DFT results

Q: What does r²SCAN+rVV10 give for Ga2BiTe (I41/amd) (remark: with most of the surface rearranged)?
A: The elongation of the Wulff polyhedron is 1, the particle flatness (Wulff model) is 1.06, the fraction of the Wulff shape covered by the predominant {hkl} family is 73 %, the Wulff-shape surface energy Σγ_hkl A_hkl/ΣA_hkl is 0.43 J/m², the formation energy of a 5-nanometer particle is 0.041 eV per atom and the degree of sphericity of the equilibrium crystal habit is 0.94.

Task: estimate the DFT-r2SCAN result for tetragonal Ra2Nb5O9 (P4/mmm).
Answer: elongation of the Wulff polyhedron 1, particle flatness (Wulff model) 1.242, fraction of the Wulff shape covered by the predominant {hkl} family 34 %, Wulff-shape surface energy Σγ_hkl A_hkl/ΣA_hkl 1.28 J/m², formation energy of a 5-nanometer particle -2.615 eV per atom and degree of sphericity of the equilibrium crystal habit 0.88

Task: estimate the r²SCAN+rVV10 result for cubic ordered Cd0.25Zn0.75Se (P-43m).
Answer: elongation of the Wulff polyhedron 1, particle flatness (Wulff model) 1, fraction of the Wulff shape covered by the predominant {hkl} family 95.8 %, Wulff-shape surface energy Σγ_hkl A_hkl/ΣA_hkl 0.52 J/m², formation energy of a 5-nanometer particle -0.686 eV per atom and degree of sphericity of the equilibrium crystal habit 0.92

Q: What does r²SCAN+rVV10 give for Nb5Mo (P4/mmm)?
A: The elongation of the Wulff polyhedron is 1, the particle flatness (Wulff model) is 1, the Wulff-shape surface energy Σγ_hkl A_hkl/ΣA_hkl is 2.76 J/m², the formation energy of a 5-nanometer particle is 0.329 eV per atom and the degree of sphericity of the equilibrium crystal habit is 0.96.

Q: What does DFT-r2SCAN give for ScO (Fm-3m)?
A: The elongation of the Wulff polyhedron is 1, the particle flatness (Wulff model) is 1, the Wulff-shape surface energy Σγ_hkl A_hkl/ΣA_hkl is 1.143 J/m², the formation energy of a 5-nanometer particle is -3.020 eV per atom and the degree of sphericity of the equilibrium crystal habit is 0.97.

Task: estimate the DFT-r2SCAN result for orthorhombic SmFeCo (Imma).
Answer: elongation of the Wulff polyhedron 1.008, particle flatness (Wulff model) 1.03, Wulff-shape surface energy Σγ_hkl A_hkl/ΣA_hkl 1.36 J/m² and degree of sphericity of the equilibrium crystal habit 0.97

Task: estimate the r²SCAN+rVV10 result for InAs.
Answer: elongation of the Wulff polyhedron 1, particle flatness (Wulff model) 1, fraction of the Wulff shape covered by the predominant {hkl} family 96 %, Wulff-shape surface energy Σγ_hkl A_hkl/ΣA_hkl 0.70 J/m², formation energy of a 5-nanometer particle -0.199 eV per atom and degree of sphericity of the equilibrium crystal habit 0.916
As measured, it has a surface energy of 0.43 J/m² (single crystal, (110) face, indentation).

Task: estimate the DFT-r2SCAN result for C40 TaSi2 (P6422).
Answer: elongation of the Wulff polyhedron 1.08, particle flatness (Wulff model) 1, Wulff-shape surface energy Σγ_hkl A_hkl/ΣA_hkl 2.06 J/m², formation energy of a 5-nanometer particle -0.219 eV per atom and degree of sphericity of the equilibrium crystal habit 0.95

Q: What does r²SCAN+rVV10 give for monoclinic Sc5Se8 (C2/m) (remark: with most of the surface rearranged)?
A: The elongation of the Wulff polyhedron is 1.03, the particle flatness (Wulff model) is 1.08, the fraction of the Wulff shape covered by the predominant {hkl} family is 20 %, the Wulff-shape surface energy Σγ_hkl A_hkl/ΣA_hkl is 0.587 J/m², the formation energy of a 5-nanometer particle is -1.709 eV per atom and the degree of sphericity of the equilibrium crystal habit is 0.95.

Q: What does DFT-r2SCAN give for Ti2ZnAl3 (Cmmm)?
A: The elongation of the Wulff polyhedron is 1.08, the particle flatness (Wulff model) is 1.01, the Wulff-shape surface energy Σγ_hkl A_hkl/ΣA_hkl is 1.785 J/m², the formation energy of a 5-nanometer particle is -0.209 eV per atom and the degree of sphericity of the equilibrium crystal habit is 0.93.

Q: What does DFT-r2SCAN give for CsCl-type FeCo?
A: The elongation of the Wulff polyhedron is 1, the particle flatness (Wulff model) is 1, the Wulff-shape surface energy Σγ_hkl A_hkl/ΣA_hkl is 2.782 J/m², the formation energy of a 5-nanometer particle is 0.028 eV per atom and the degree of sphericity of the equilibrium crystal habit is 0.96.

Task: estimate the DFT-r2SCAN result for NaLiCO3 (P-62m) (remark: with most of the surface rearranged).
Answer: elongation of the Wulff polyhedron 1, particle flatness (Wulff model) 1.87, Wulff-shape surface energy Σγ_hkl A_hkl/ΣA_hkl 0.49 J/m² and formation energy of a 5-nanometer particle -1.895 eV per atom